First-principles data

r²SCAN predicts that a Sn-on-N substitution in titanium(III) nitride (space group Fm-3m) (remark: not checked against measurements) has a dissolution energy of Sn with bulk Sn and N2 as reference states of 11.84 eV. HSE06 gives Ti on Hf's site next to interstitial Li in monoclinic HfO2 (space group P21/c) (in its lowest form at each charge) (remark: the supercell may bias an open shell's anisotropy; not checked against measurements) a strain derivative of the formation energy in charge state 0 under tensile biaxial strain in the (001) plane of -1 meV/% and a dE_f/dε (uniaxial stress ∥ [100], tensile ε > 0, q = 0) of -12 meV/%. PBE0-D3(BJ) on r2SCAN+rVV10 geometries gives the reaction Ta-N + NH3 → Ta-NH2 + H-N of one molecule with one Ta-N bond in amorphous Ta3N5 (at one 2.06 Å bond picked as typical, with the attacked Ta bonded to 5 N, and the leaving N to 4 Ta at angles of 100°, 112° and 134° to the bond) (remark: not checked against measurements; a learned potential made the glass; other bonds change too; the search is unsure in glasses with a metal) a relative energy ΔE of the reactant complex (free gas + empty glass = 0) of 0.53 eV. r²SCAN predicts that an O–S defect pair (O(C)–S(C)) in 4H-carborundum (lowest-energy structure taken separately for each charge) (remark: not checked against measurements) has a defect relaxation volume for q = 0 of 14.9 Å3, a strain derivative of the formation energy in charge state 0 under tensile biaxial strain in the (001) plane of -534 meV/%, a minimum ∂E_form/∂ε over orientations, uniaxial tension along [100] with lateral relaxation, charge state 0 of -261 meV/% and a maximum ∂E_form/∂ε over orientations, uniaxial tension along [100] with lateral relaxation, charge state 0 of -127 meV/%.